Compound, Functional, Remark, Shortest bond from adsorbate Mo to surface Mo [Å], Minimum adsorbate–surface F–Mo distance [Å], Minimum adsorbate–surface O–Mo distance [Å], Longest Mo-F bond length in the adsorbate [Å], Internal Mo-O bond length of the adsorbate [Å]
MoOF3/Mo(111), rev-vdW-DF2, "some starts fell apart, so it may be short-lived", 2.51, 2.06, 2.07, 2.32, 1.98